DFT-PBEsol run on Mn3Fe2Co (space group Cmm2, no. 35), (0 1 0)-oriented surface, 3.9 Å slab (remark: doubtful) finished: surface energy γ = 2.70 J m⁻²
DFT-PBEsol run on Fe4PtNi3 (space group R3m, no. 160), (11-20)-oriented surface, 6.4 Å slab finished: surface energy γ = 2.41 J m⁻²
MS-PBEl run on Cu2HfP2 (space group P-3m1, no. 164), (10-11)-oriented surface, 8.6 Å slab (remark: doubtful: it includes the strain energy of another functional's geometry) finished: surface energy γ = 1.53 J m⁻²
DFT (r2SCAN) run on MgAu2Sn (space group Fm-3m), (110) surface, 4.8 Å film finished: surface energy γ = 0.56 J m⁻²
PET-OMat-S (machine-learned potential) run on Pt3Pd7 (space group C2/m), (100) surface, 20.6 Å film finished: surface energy γ = 1.74 J m⁻²
DFT-PBEsol run on Mg3PtGa3Ge2 (space group P-62m, no. 189), (10-10)-oriented surface, 17.5 Å slab finished: surface energy γ = 0.86 J m⁻²
BEEF-vdW run on Zr5TiZn6 (space group Cmmm), (010) surface, 6.9 Å film (remark: doubtful: it includes the strain energy of another functional's geometry) finished: surface energy γ = 1.71 J m⁻²
hybrid DFT (HSE06) run on TiTa2NbC4 (space group P4mm, no. 99), (1 1 0)-oriented surface, 4.4 Å slab (remark: doubtful: it includes the strain energy of another functional's geometry) finished: surface energy γ = 1.90 J m⁻²